RPBE ΔSCF on r2SCAN+rVV10 geometries gives a surface Ti atom (bonded to 8 Si, and to O of the adsorbate; 0.1 Å above the adsorbate-free surface's top heavy atom; one of 2 alike) beside reacted MoO2Cl2 (split into ClMoO2 (on Si and Ti) and Cl (on Ti)) on TiSi<sub>2</sub>(001) (Strukturbericht C54, clean surface) (at a coverage of 0.64/nm²) (remark: its lab check passed, but had no case like this; the thin slab distorts; the surface is metastable, as it has a lower form; its calibration, in a metal, may not carry over; other products may be lower) a Ti 2p3/2 core-level binding energy relative to E<sub>F</sub> (calibrated against one experimental peak) of 454.18 eV.

RPBE ΔSCF on r2SCAN+rVV10 geometries predicts that a surface Ti atom (bonded to 6 N; 3.6 Å below the surface's top heavy atom; one of 12 alike) of fully oxygen-covered TiN(111), with the O adatoms extending the N sublattice and a third of them carrying H (remark: its lab check passed, but had no case like this; an idealized termination; its calibration, in a metal, may not carry over) has a Ti 2p3/2 core-level binding energy relative to E<sub>F</sub> (calibrated against one experimental peak) of 454.65 eV.